First-principles data

| Crystal | System | Functional | Remark | Result |
|---|---|---|---|---|
| bond cleavage in H₂O* to yield OH* and H* on Ir(111) with an acetylacetonate adlayer of 3.1 ligands nm⁻² | 1.61 nm² cell, acac: acetylacetonate | harmonic transition-state theory on r²SCAN+rVV10//rev-vdW-DF2 | the same calculation in rev-vdW-DF2 missed its lab check on clean surfaces' barriers; the layer has a lower arrangement that the search missed; the barrier may be too high, as the path starts above the reactants' lowest state; counts from the reactant's rearranged layer; the top may be too high, as its layer is in a higher form than the reactant's; the search may have missed a lower arrangement of the layer; any barrier to entering the layer is left out | log10 of the unblocked reaction probability per gas-surface encounter at 300 °C (no blocking by the layer) -1.5 |
| RuOF₄* → RuOF₃* + F* on Ru(0001) precovered with 7.9 NH/nm² | surface cell area 1.02 nm² | harmonic transition-state theory on r²SCAN+rVV10//rev-vdW-DF2 | the same calculation in rev-vdW-DF2 missed its lab check on clean surfaces' barriers; the barrier may be too high, as the path starts above the reactants' lowest state; the layer rearranges into a higher form than its reference, and a lower one may exist; may be too fast, as any rise to the separated fragments isn't counted | log10 of the unblocked reaction probability per gas-surface encounter at 300 °C (no blocking by the layer) 0.0 |
| surface reaction MoOCl₃_ads → MoCl₃_ads + O_ads on Mo(110) with 14.3 × 10¹⁴ cm⁻² of preadsorbed Al | surface cell area 1.12 nm² | harmonic transition-state theory on RPBE//rev-vdW-DF2 | may be too fast, as any rise to the separated fragments isn't counted; further bonds break past the saddle | common logarithm of the reaction probability per molecule striking the surface from the gas at 300 °C 0.0 |
| reaction Rh(EtCp)(cod)* → Rh(cod)* + (EtCp)* on Rh(211) precovered with 7.9 O per nm² | 1.78 nm² cell, cod: 1,5-cyclooctadiene | harmonic transition-state theory on optB88-vdW//rev-vdW-DF2 | the same calculation in rev-vdW-DF2 missed its lab check on clean surfaces' barriers; any barrier to entering the layer is left out; may be too fast, as any rise to the separated fragments isn't counted | log10 of the unblocked reaction probability per gas-surface encounter at 300 °C (no blocking by the layer) 0.0 |